Computed values

We ran HSE06 hybrid DFT on ZnGaPS [R3m] and found that its n-type Fermi surface complexity factor N_v*K* from HSE06 is 3.2, its HSE06 electron effective mass along the lightest direction is 0.27 m_0, its maximum eigenvalue of the electron effective mass tensor at the HSE06 level is 0.44 m_0, its min[E_CB2(k) − E_CB1(k)] for k near the CBM (HSE06) is 0.23 eV, its assured electron complexity factor (HSE06) is 1.9 and its assured HSE06 electron DOS effective mass is 0.45 m_0.

We ran HSE06 hybrid DFT on Ga4SbAs3 [P-43m] and found that its n-type Fermi surface complexity factor N_v*K* from HSE06 is 0.9, its HSE06 electron effective mass along the lightest direction is 0.07 m_0, its maximum eigenvalue of the electron effective mass tensor at the HSE06 level is 0.07 m_0, its min[E_CB2(k) − E_CB1(k)] for k near the CBM (HSE06) is 1 eV, its assured electron complexity factor (HSE06) is 0.9 and its assured HSE06 electron DOS effective mass is 0.06 m_0.

We ran HSE06 hybrid DFT on Cd2TeS [P-4m2] and found that its n-type Fermi surface complexity factor N_v*K* from HSE06 is 0.9, its HSE06 electron effective mass along the lightest direction is 0.13 m_0, its maximum eigenvalue of the electron effective mass tensor at the HSE06 level is 0.14 m_0, its min[E_CB2(k) − E_CB1(k)] for k near the CBM (HSE06) is 2.42 eV, its assured electron complexity factor (HSE06) is 0.9 and its assured HSE06 electron DOS effective mass is 0.13 m_0.

We ran HSE06 hybrid DFT on AlSi3C3N [R3m] and found that its n-type Fermi surface complexity factor N_v*K* from HSE06 is 3.3, its HSE06 electron effective mass along the lightest direction is 0.30 m_0, its maximum eigenvalue of the electron effective mass tensor at the HSE06 level is 0.32 m_0, its min[E_CB2(k) − E_CB1(k)] for k near the CBM (HSE06) is 1.91 eV, its assured electron complexity factor (HSE06) is 3.3 and its assured HSE06 electron DOS effective mass is 0.67 m_0.

We ran HSE06 hybrid DFT on anatase TiO2 [I41/amd] and found that its n-type Fermi surface complexity factor N_v*K* from HSE06 is 1.6, its HSE06 electron effective mass along the lightest direction is 0.45 m_0, its maximum eigenvalue of the electron effective mass tensor at the HSE06 level is 3.65 m_0, its min[E_CB2(k) − E_CB1(k)] for k near the CBM (HSE06) is 0.64 eV, its assured electron complexity factor (HSE06) is 1.6 and its assured HSE06 electron DOS effective mass is 0.88 m_0.

When Ru2ZrGe [Fm-3m] is calculated with HSE06 hybrid DFT, the n-type Fermi surface complexity factor N_v*K* from HSE06 is 11.1, the HSE06 electron effective mass along the lightest direction is 0.86 m_0, the maximum eigenvalue of the electron effective mass tensor at the HSE06 level is 0.86 m_0, the min[E_CB2(k) − E_CB1(k)] for k near the CBM (HSE06) is 0.23 eV, the assured electron complexity factor (HSE06) is 7.6 and the assured HSE06 electron DOS effective mass is 3.05 m_0.

We ran HSE06 hybrid DFT on ZnInNS [Pmn21] and found that its n-type Fermi surface complexity factor N_v*K* from HSE06 is 0.9, its HSE06 electron effective mass along the lightest direction is 0.14 m_0, its maximum eigenvalue of the electron effective mass tensor at the HSE06 level is 0.16 m_0, its min[E_CB2(k) − E_CB1(k)] for k near the CBM (HSE06) is 2.34 eV, its assured electron complexity factor (HSE06) is 0.9 and its assured HSE06 electron DOS effective mass is 0.14 m_0.

We ran HSE06 hybrid DFT on Ge2SeS [P21/m] and found that its n-type Fermi surface complexity factor N_v*K* from HSE06 is 10.3, its HSE06 electron effective mass along the lightest direction is 0.36 m_0, its maximum eigenvalue of the electron effective mass tensor at the HSE06 level is 0.68 m_0, its min[E_CB2(k) − E_CB1(k)] for k near the CBM (HSE06) is 0.00 eV, its assured electron complexity factor (HSE06) is 4.9 and its assured HSE06 electron DOS effective mass is 1.08 m_0.

When NbRhGe [F-43m] is calculated with HSE06 hybrid DFT, the n-type Fermi surface complexity factor N_v*K* from HSE06 is 3.7, the HSE06 electron effective mass along the lightest direction is 0.25 m_0, the maximum eigenvalue of the electron effective mass tensor at the HSE06 level is 0.25 m_0, the min[E_CB2(k) − E_CB1(k)] for k near the CBM (HSE06) is 0.51 eV, the assured electron complexity factor (HSE06) is 3.7 and the assured HSE06 electron DOS effective mass is 0.61 m_0.

When AlSi4C4N [Pmn21] is calculated with HSE06 hybrid DFT, the n-type Fermi surface complexity factor N_v*K* from HSE06 is 2.4, the HSE06 electron effective mass along the lightest direction is 0.27 m_0, the maximum eigenvalue of the electron effective mass tensor at the HSE06 level is 0.48 m_0, the min[E_CB2(k) − E_CB1(k)] for k near the CBM (HSE06) is 0.00 eV, the assured electron complexity factor (HSE06) is 1.3 and the assured HSE06 electron DOS effective mass is 0.36 m_0.

We ran HSE06 hybrid DFT on MgAs2Cl2 [R-3m] and found that its n-type Fermi surface complexity factor N_v*K* from HSE06 is 20.6, its HSE06 electron effective mass along the lightest direction is 0.24 m_0, its maximum eigenvalue of the electron effective mass tensor at the HSE06 level is 6.96 m_0, its min[E_CB2(k) − E_CB1(k)] for k near the CBM (HSE06) is 1.44 eV, its assured electron complexity factor (HSE06) is 20.6 and its assured HSE06 electron DOS effective mass is 2.62 m_0.

We ran HSE06 hybrid DFT on NdZnPO [R-3m] (remark: without spin-orbit coupling) and found that its n-type Fermi surface complexity factor N_v*K* from HSE06 is 9.7, its HSE06 electron effective mass along the lightest direction is 0.54 m_0, its maximum eigenvalue of the electron effective mass tensor at the HSE06 level is 1.24 m_0, its min[E_CB2(k) − E_CB1(k)] for k near the CBM (HSE06) is 0.37 eV, its assured electron complexity factor (HSE06) is 3.4 and its assured HSE06 electron DOS effective mass is 1.12 m_0.

We ran HSE06 hybrid DFT on YInS2 [R-3m] and found that its n-type Fermi surface complexity factor N_v*K* from HSE06 is 3.4, its HSE06 electron effective mass along the lightest direction is 0.65 m_0, its maximum eigenvalue of the electron effective mass tensor at the HSE06 level is 1.07 m_0, its min[E_CB2(k) − E_CB1(k)] for k near the CBM (HSE06) is 0.21 eV, its assured electron complexity factor (HSE06) is 3.4 and its assured HSE06 electron DOS effective mass is 2.00 m_0.

We ran HSE06 hybrid DFT on LiBiSe2 [Fd-3m] and found that its n-type Fermi surface complexity factor N_v*K* from HSE06 is 1, its HSE06 electron effective mass along the lightest direction is 0.78 m_0, its maximum eigenvalue of the electron effective mass tensor at the HSE06 level is 0.78 m_0, its min[E_CB2(k) − E_CB1(k)] for k near the CBM (HSE06) is 0.48 eV, its assured electron complexity factor (HSE06) is 1 and its assured HSE06 electron DOS effective mass is 0.76 m_0.

When In4SeS3 [Pmn21] is calculated with HSE06 hybrid DFT, the n-type Fermi surface complexity factor N_v*K* from HSE06 is 1.1, the HSE06 electron effective mass along the lightest direction is 0.30 m_0, the maximum eigenvalue of the electron effective mass tensor at the HSE06 level is 0.96 m_0, the min[E_CB2(k) − E_CB1(k)] for k near the CBM (HSE06) is 0.61 eV, the assured electron complexity factor (HSE06) is 1.1 and the assured HSE06 electron DOS effective mass is 0.50 m_0.

When BeGaNS [Pca21] is calculated with HSE06 hybrid DFT, the n-type Fermi surface complexity factor N_v*K* from HSE06 is 1, the HSE06 electron effective mass along the lightest direction is 0.31 m_0, the maximum eigenvalue of the electron effective mass tensor at the HSE06 level is 0.39 m_0, the min[E_CB2(k) − E_CB1(k)] for k near the CBM (HSE06) is 0.91 eV, the assured electron complexity factor (HSE06) is 1 and the assured HSE06 electron DOS effective mass is 0.33 m_0.

We ran HSE06 hybrid DFT on HgSiF6 [Fm-3m] and found that its n-type Fermi surface complexity factor N_v*K* from HSE06 is 1, its HSE06 electron effective mass along the lightest direction is 0.60 m_0, its maximum eigenvalue of the electron effective mass tensor at the HSE06 level is 0.60 m_0, its assured electron complexity factor (HSE06) is 1 and its assured HSE06 electron DOS effective mass is 0.59 m_0.

When alpha-GeSe [Pnma] is calculated with HSE06 hybrid DFT, the n-type Fermi surface complexity factor N_v*K* from HSE06 is 6.5, the HSE06 electron effective mass along the lightest direction is 0.17 m_0, the maximum eigenvalue of the electron effective mass tensor at the HSE06 level is 0.73 m_0, the min[E_CB2(k) − E_CB1(k)] for k near the CBM (HSE06) is 0.02 eV, the assured electron complexity factor (HSE06) is 3.7 and the assured HSE06 electron DOS effective mass is 0.63 m_0.

We ran HSE06 hybrid DFT on 2H-WS2 and found that its n-type Fermi surface complexity factor N_v*K* from HSE06 is 5.7, its HSE06 electron effective mass along the lightest direction is 0.53 m_0, its maximum eigenvalue of the electron effective mass tensor at the HSE06 level is 0.54 m_0, its min[E_CB2(k) − E_CB1(k)] for k near the CBM (HSE06) is 0.72 eV, its assured electron complexity factor (HSE06) is 5.7 and its assured HSE06 electron DOS effective mass is 1.73 m_0.

We ran HSE06 hybrid DFT on chalcopyrite-type ZnSiP2 and found that its n-type Fermi surface complexity factor N_v*K* from HSE06 is 1.4, its HSE06 electron effective mass along the lightest direction is 0.27 m_0, its maximum eigenvalue of the electron effective mass tensor at the HSE06 level is 0.81 m_0, its min[E_CB2(k) − E_CB1(k)] for k near the CBM (HSE06) is 0.44 eV, its assured electron complexity factor (HSE06) is 1.3 and its assured HSE06 electron DOS effective mass is 0.41 m_0.

We ran HSE06 hybrid DFT on CuCd2GaS4 [Cm] and found that its n-type Fermi surface complexity factor N_v*K* from HSE06 is 0.9, its HSE06 electron effective mass along the lightest direction is 0.17 m_0, its maximum eigenvalue of the electron effective mass tensor at the HSE06 level is 0.25 m_0, its min[E_CB2(k) − E_CB1(k)] for k near the CBM (HSE06) is 1.38 eV, its assured electron complexity factor (HSE06) is 0.9 and its assured HSE06 electron DOS effective mass is 0.19 m_0.

We ran HSE06 hybrid DFT on rock-salt PbSe and found that its n-type Fermi surface complexity factor N_v*K* from HSE06 is 3, its HSE06 electron effective mass along the lightest direction is 0.07 m_0, its maximum eigenvalue of the electron effective mass tensor at the HSE06 level is 0.07 m_0, its min[E_CB2(k) − E_CB1(k)] for k near the CBM (HSE06) is 1.57 eV, its assured electron complexity factor (HSE06) is 3 and its assured HSE06 electron DOS effective mass is 0.15 m_0.

When SrCdO2 [P3m1] is calculated with HSE06 hybrid DFT, the n-type Fermi surface complexity factor N_v*K* from HSE06 is 1, the HSE06 electron effective mass along the lightest direction is 0.32 m_0, the maximum eigenvalue of the electron effective mass tensor at the HSE06 level is 0.38 m_0, the assured electron complexity factor (HSE06) is 1 and the assured HSE06 electron DOS effective mass is 0.33 m_0.

When Ag2S3 [Fdd2] is calculated with HSE06 hybrid DFT, the n-type Fermi surface complexity factor N_v*K* from HSE06 is 2.3, the HSE06 electron effective mass along the lightest direction is 0.45 m_0, the maximum eigenvalue of the electron effective mass tensor at the HSE06 level is 1.84 m_0, the min[E_CB2(k) − E_CB1(k)] for k near the CBM (HSE06) is 0.01 eV, the assured electron complexity factor (HSE06) is 2.3 and the assured HSE06 electron DOS effective mass is 1.12 m_0.

We ran HSE06 hybrid DFT on CuGaSiP2S [P31] and found that its n-type Fermi surface complexity factor N_v*K* from HSE06 is 6.2, its HSE06 electron effective mass along the lightest direction is 0.35 m_0, its maximum eigenvalue of the electron effective mass tensor at the HSE06 level is 0.43 m_0, its min[E_CB2(k) − E_CB1(k)] for k near the CBM (HSE06) is 0.12 eV, its assured electron complexity factor (HSE06) is 1.8 and its assured HSE06 electron DOS effective mass is 0.56 m_0.

When ZnSiCO [R3m] is calculated with HSE06 hybrid DFT, the n-type Fermi surface complexity factor N_v*K* from HSE06 is 1.1, the HSE06 electron effective mass along the lightest direction is 0.22 m_0, the maximum eigenvalue of the electron effective mass tensor at the HSE06 level is 0.42 m_0, the assured electron complexity factor (HSE06) is 1.1, the assured HSE06 electron DOS effective mass is 0.33 m_0 and the smallest HSE06 direct gap between the first and second conduction bands near the band edge (up to 5 eV) is 4.94 eV.

We ran HSE06 hybrid DFT on ZnBPO [R3m] and found that its n-type Fermi surface complexity factor N_v*K* from HSE06 is 1.1, its HSE06 electron effective mass along the lightest direction is 0.18 m_0, its maximum eigenvalue of the electron effective mass tensor at the HSE06 level is 0.43 m_0, its assured electron complexity factor (HSE06) is 1.1, its assured HSE06 electron DOS effective mass is 0.32 m_0 and its smallest HSE06 direct gap between the first and second conduction bands near the band edge (up to 5 eV) is 4.47 eV.

When senarmontite (Sb2O3) is calculated with HSE06 hybrid DFT, the n-type Fermi surface complexity factor N_v*K* from HSE06 is 1.9, the HSE06 electron effective mass along the lightest direction is 0.62 m_0, the maximum eigenvalue of the electron effective mass tensor at the HSE06 level is 0.62 m_0, the min[E_CB2(k) − E_CB1(k)] for k near the CBM (HSE06) is 0.00 eV, the assured electron complexity factor (HSE06) is 1.9 and the assured HSE06 electron DOS effective mass is 0.95 m_0.

When SrSe2 [P63/mmc] is calculated with HSE06 hybrid DFT, the n-type Fermi surface complexity factor N_v*K* from HSE06 is 0.9, the HSE06 electron effective mass along the lightest direction is 0.78 m_0, the maximum eigenvalue of the electron effective mass tensor at the HSE06 level is 0.81 m_0, the min[E_CB2(k) − E_CB1(k)] for k near the CBM (HSE06) is 1.06 eV, the assured electron complexity factor (HSE06) is 0.9 and the assured HSE06 electron DOS effective mass is 0.75 m_0.

When Nb2Se9 [P-1] is calculated with HSE06 hybrid DFT, the n-type Fermi surface complexity factor N_v*K* from HSE06 is 3.1, the HSE06 electron effective mass along the lightest direction is 0.58 m_0, the maximum eigenvalue of the electron effective mass tensor at the HSE06 level is 4.42 m_0, the min[E_CB2(k) − E_CB1(k)] for k near the CBM (HSE06) is 0.01 eV, the assured electron complexity factor (HSE06) is 3.1 and the assured HSE06 electron DOS effective mass is 2.68 m_0.

We ran HSE06 hybrid DFT on HgGa2Si6Se2 [R-3m] and found that its n-type Fermi surface complexity factor N_v*K* from HSE06 is 8.9, its HSE06 electron effective mass along the lightest direction is 0.38 m_0, its maximum eigenvalue of the electron effective mass tensor at the HSE06 level is 0.61 m_0, its assured electron complexity factor (HSE06) is 8.9, its assured HSE06 electron DOS effective mass is 1.84 m_0 and its limited electron density-of-states effective mass (HSE06) is 1.84 m_0.

We ran HSE06 hybrid DFT on AgIn5S8 [F-43m] and found that its n-type Fermi surface complexity factor N_v*K* from HSE06 is 0.9, its HSE06 electron effective mass along the lightest direction is 0.14 m_0, its maximum eigenvalue of the electron effective mass tensor at the HSE06 level is 0.14 m_0, its min[E_CB2(k) − E_CB1(k)] for k near the CBM (HSE06) is 1.26 eV, its assured electron complexity factor (HSE06) is 0.9 and its assured HSE06 electron DOS effective mass is 0.14 m_0.